Within r²SCAN+D3(BJ), MgYPdAg [F-43m] is found to have an E<sub>f</sub> of -0.54 eV atom⁻¹.

Within MACE-MPA-0 (machine-learned potential), CaMn<sub>4</sub>Ge<sub>6</sub> [I-42m] is found to have an E<sub>f</sub> of -0.21 eV atom⁻¹.